We ran TASK on Ti₂NaCl₆ (space group P-31m) and found that its magnetization M is 0.33 μB per atom. We ran DFT (r2SCAN) on PbTm₃B (space group Pm-3m) (same cell size and shape as Tm₃PbC) and found that its magnetization M is 1.11 μB per atom. When Mn₆HgS₇ (space group I-4m2) is calculated with LAK, the magnetization M is 2.14 μB per atom. We ran BEEF-vdW on CoPtFeMn (space group Imm2) (-2.4% [100] uniaxial strain) and found that its magnetization M is 0.00 μB per atom. We ran DFT (r2SCAN) on VZr₂HfN₄ (space group C2) and found that its magnetization M is 0.26 μB per atom. When Ni₆Co₂FeMn (space group P2₁/m) is calculated with DFT (r2SCAN), the magnetization M is 1.46 μB per atom. We ran DFT (r2SCAN) on MnFe4Co2Pd (space group I4/mmm) and found that its magnetization M is 2.42 μB per atom. We ran DFT (LDA) on Co₂Al₃Ru (space group P3m1) and found that its magnetization M is 0.50 μB per atom. When VHfO₄ (space group P4/nmm) is calculated with DFT (r2SCAN), the magnetization M is 0.17 μB per atom. We ran SCAN on WCr2PtC (space group P4/mmm) (on the lattice of WCr2PtN) and found that its magnetization M is 0.00 μB per atom. We ran DFT (r2SCAN) on FePdSb (space group P4/nmm) (spins parallel) and found that its magnetization M is 0.98 μB per atom. We ran rVV10 on FeMn₂Nb (space group P4/mmm) (same cell size and shape as NbRu₂Fe) and found that its magnetization M is 1.27 μB per atom. We ran DFT (LDA) on Fe₆HfGe₄Si₂ (space group P6/mmm) (remark: doubtful) and found that its magnetization M is 0.00 μB per atom. We ran HSEsol on Fe₆PtMn (space group P-6m2) and found that its magnetization M is 2.84 μB per atom. We ran PBEsol+SOC on Rh₂PuSi₂ (space group I4/mmm) (+3% (100) biaxial strain, out-of-plane dimension fixed) (remark: not the ground state) and found that its magnetization M is 0.98 μB per atom. We ran BLYP on Cr4Fe (space group I4/m) and found that its magnetization M is 0.34 μB per atom.